Calculated properties

(Cl_Se)_2 complex on adjacent sites across the thickness of a free-standing 2H-WSe$_2$ single layer | rev-vdW-DF2 (remark: a lower bound, as the guest's own compounds aren't counted; not checked against measurements) | E$_f$ (q = 0, W-rich, μ_Cl from Cl$_2$ gas): -0.04 eV | E$_f$ (q = 0, Se-rich, μ_Cl from Cl$_2$ gas): 1.44 eV
single Cl atom adsorbed on the Se side of free-standing 2H Janus MoSSe monolayer | rev-vdW-DF2 (remark: not checked against measurements) | defect formation energy in the neutral charge state, with the chemical potential set by Cl$_2$ gas: 0.30 eV
monolayer puckered SnSe (free-standing) containing Si_Sn | rev-vdW-DF2 (remark: a lower bound, as the guest's own compounds aren't counted; not checked against measurements) | defect formation energy in the neutral charge state, Sn-rich limit, bulk diamond-cubic Si as the Si reservoir: 1.01 eV | defect formation energy in the neutral charge state, Se-rich limit, bulk diamond-cubic Si as the Si reservoir: 0.33 eV
Ti_Mo in freestanding 1L MoS$_2$ (2H phase, biaxial strain ε = −2%) | HSE06 hybrid DFT (remark: not checked against measurements) | defect formation energy in the neutral charge state, with chemical potentials set by hcp Ti and bcc Mo: 0.25 eV
OH on Te's site in free-standing monolayer 2H-WTe2 | rev-vdW-DF2 (remark: the same atoms are lower as another defect; not checked against measurements) | formation energy when neutral (from O2 gas, H2 gas and solid Te): -1.42 eV
Mg_B–V_N complex in free-standing monolayer h-BN | HSE06 hybrid DFT (remark: depends on the cell's size; a lower bound, as the guest's own compounds aren't counted; not checked against measurements) | zero-charge defect formation energy, boron-rich growth conditions, bulk hcp Mg as reference phase: 5.52 eV | zero-charge defect formation energy, nitrogen-rich growth conditions, bulk hcp Mg as reference phase: 5.52 eV
Nb on Mo's site beside O on Se's site in free-standing monolayer 2H-MoSe2 | rev-vdW-DF2 (remark: not checked against measurements) | formation energy when neutral (from bcc Nb, O2 gas, bcc Mo and solid Se): -2.26 eV
Si_S point defect in suspended monolayer 1T-ZrS$_2$ | r²SCAN+rVV10 (remark: depends on the cell's size; a carrier spreads over the cell; not checked against measurements) | formation energy when neutral (from diamond-structure Si and α-S): 4.76 eV